Calculations on the Li3ClI2 (100) surface [Imm2, no. 44] (thickness t = 6.4 Å) with BEEF-vdW yield an electron affinity of 2.36 eV.
With r2SCAN+rVV10, we obtain for NbWSe4 [Pm, no. 6] a density of states within about 0.4 eV of the Fermi level of 0.427 states/eV per atom.
Calculations on a neutral vacant fluorine site in FeVP2O8F2 [P-1, no. 2] (periodic cell with 28 atoms) with r2SCAN meta-GGA yield a mean outward shift of the defect site's first shell of neighbours of 0.260 Å and a largest shift of a host atom of 0.275 Å.
With rev-vdW-DF2, we obtain for ZrSnPtSe3Te3 [Cm, no. 8] a calculated band gap of 0.00 eV.
With MACE-MPA-0 (machine-learned potential), we obtain for the ZrGaSe (100) surface [P4/nmm, no. 129] (thickness t = 3.7 Å) a surface energy of 0.72 J/m2.
Calculations on the GaAlAs2 (100) surface [Imm2, no. 44] (thickness t = 3.7 Å) with GGA-PBEsol yield a surface energy of 0.36 J/m2.
With DFT-LDA, we obtain for a cadmium-for-copper substitution in CsUCuS3 [Cmcm, no. 63] (dopant: Cd, 16.7%) a density of states within about 0.4 eV of the Fermi level of 1.084 states/eV per atom, a spin polarisation near the Fermi level of 95.72 %, a net spin moment of the cell of 13 μB and a largest spin moment on one atom of 1.878 μB.
Calculations on SrEuAu2Zn4Ge2 [Amm2, no. 38] with HSE06 hybrid DFT yield a calculated band gap of 0.00 eV.
Calculations on a vanadium-for-silicon substitution in Hf2GeSiO8 [Cmm2, no. 35] (1/4 substitution) with HSE06 hybrid DFT yield a calculated widest gap near the Fermi level of 3.082 eV, a calculated gap between filled and empty levels of 3.082 eV, a net spin moment of the cell of 1 μB and a largest spin moment on one atom of 0.854 μB.
Calculations on the ZrTa2Nb3 (110) surface [P4/mmm, no. 123] (thickness t = 7.0 Å) with GGA-PBEsol yield a work function of 4.68 eV.
With AM05, we obtain for Si substituting for C in LaRu2Zn2C [P4/mmm] (1 in 4) a density of states within about 0.4 eV of the Fermi level of 0.462 states/eV per atom.
Calculations on a neutral vacant zinc site (site 2 of 5) in MgCd2Zn5O8 [Pm, no. 6] (32-atom cell, μ_i = μ_i(pure element)) with HSE06 hybrid DFT (remark: doubtful: it includes the strain energy of another functional's geometry) yield a formation energy of 6.70 eV.